First-principles data

| compound | case | method | remark | mean length of the stretching bonds [Å] |
|---|---|---|---|---|
| a-SiO2 terminated by OH at an areal density of 4.1 nm⁻² | band of the antisymmetric C-H stretch of CH3 bonded to C (2 modes per cell) at the reacting site before the step O-H* + O-Ru(EtCp)* → (O)2Ru* + EtCpH (earlier: Ru(EtCp)(dmpd) binds at O-H and loses dmpd as Hdmpd; dmpd = 2,4-dimethylpentadienyl), supercell cross-section 1.5 nm² | rev-vdW-DF2 | one small patch, and a learned potential made the glass | 1.102 |